Calculated properties

Mg3CrO6 (R3) was studied in r2SCAN, where its median energy of optical transitions equals 2.238 eV.
AgCdAlTe3 (Cm) (-0.8% biaxial strain in the (001) plane) was studied in PBEsol, where its ΔE vs. the undeformed cell equals 0.779 meV atom⁻¹ and its average in-plane stress (σ_xx + σ_yy)/2 (tensile > 0) equals -0.466 GPa.